First-principles data

When monoclinic HfVSe$_3$Te in #6 (magnetic ordering: ferromagnetic) is calculated with r2SCAN+D3(BJ), the D(E) averaged from about 0.4 eV below to about 0.4 eV above E$_F$ is 0.395 states/eV per atom, the spin polarisation near the Fermi level is 61.95 % and the highest spin moment of any atom is 1.521 Bohr magnetons.